Crystal & Symmetry & System & Functional & Calculated band gap [eV] \\
\hline
Sr3HfTiO7 & I4mm & +0.75% biaxial strain in the (110) plane & PBE0 & 4.0 \\
ZrCu$_{3}$LiTe$_{4}$ & P$\bar{4}$3m & shear strain of +2.4% between the [001] and [110] directions & r2SCAN meta-GGA & 1.6 \\
Mn$_{2}$ScB$_{6}$ & Immm & ferromagnetic (010) sheets with alternating magnetization & r2SCAN meta-GGA & 0.0 \\
NbBaS$_{3}$ & Pm$\bar{3}$m & +0.5% isotropic strain within the (001) plane & PBEsol+DMFT & 0.0 \\